Task: estimate the r²SCAN+rVV10 result for a 2D slab of CrPS4.
Answer: largest local magnetic moment (spin contribution) 2.946 μB

Q: What does DFT (PBE) give for Fe2Co2PtNi (P4mm)?
A: The largest local magnetic moment (spin contribution) is 2.803 μB.

Task: estimate the DFT (PBE) result for Li2MnO2F (Cc).
Answer: largest local magnetic moment (spin contribution) 3.568 μB

Q: What does rev-vdW-DF2 give for Cr4OS3Cl4 (Pmm2) (in the unit cell of Cr4OS3Br4)?
A: The largest local magnetic moment (spin contribution) is 3.002 μB.

Q: What does TPSS give for Gd2RuMnO6 (Fm-3m)?
A: The largest local magnetic moment (spin contribution) is 6.625 μB.

Task: estimate the PBE+U result for RbCd4VO7 (P63mc).
Answer: largest local magnetic moment (spin contribution) 0.000 μB

Q: What does r2SCAN meta-GGA give for LiFeGaF6 (P321)?
A: The largest local magnetic moment (spin contribution) is 3.720 μB.

Task: estimate the DFT (PBEsol) result for calcite-type CrBO3 ((0001)-layered antiferromagnetic order).
Answer: largest local magnetic moment (spin contribution) 2.340 μB